Crystal; Symmetry; System; Functional; Remark; Conduction-band effective mass [mₑ]
Mg2Zn3Se4Te; R3m; -; r2SCAN+D3(BJ); -; 0.15
ordered BeSiP₁.₅Sb₀.₅; C2, No. 5; -; r²SCAN; -; 0.29
Zn₃CaBa₂O₃S₃; R3, No. 146; -; WC; -; 0.23
Mg₄SbPN₆; Cm, No. 8; -; LAK; -; 0.35
MgCN₂; R3̄m, No. 166; pressure: 12 GPa; GGA-PBEsol; -; 0.95
ordered Ba₀.₅Sr₀.₅CdOS; P3m1, No. 156; -; r2SCAN+D3(BJ); -; 0.27
NaKTeBrCl₅; P1, No. 1; -; r²SCAN; doubtful; 1.49
K4Pb2S2TeSe; Pm; -; GGA-PBEsol; -; 0.39
HgCdBeSe₃; P3m1, No. 156; -; rMGGAC; -; 0.16
InMgCaNaBr₆; R3, No. 146; -; r²SCAN; -; 0.78
ordered AlP₀.₅As₀.₂₅Sb₀.₂₅; P4̄m2, No. 115; -; r²SCAN; -; 0.28
LiAg₃S₂; R3̄m, No. 166; -; r²SCAN; doubtful: it relaxed to a cell whose proportions differ from the given one's by over 8%; 0.61
ordered Zn₀.₅Cd₀.₂₅Hg₀.₂₅Se; I4̄2m, No. 121; -; GGA-PBEsol; -; 0.04
Mg₂CdS₂Se; Cmc2₁, No. 36; -; EV93; -; 0.28
IrRbAgKH₆; F4̄3m, No. 216; -; MS1; -; 0.75
NiMg₂O₃; Immm, No. 71; -; r²SCAN; doubtful; 2.31